crystal & system & method & shortest Ta-S distance [Å] \\
\hline
gaseous Ta(SH)2⁺ & singlet, rearranged, cation of: bis(sulfanyl)tantalum & ωB97X-D3(BJ) & 2.075 \\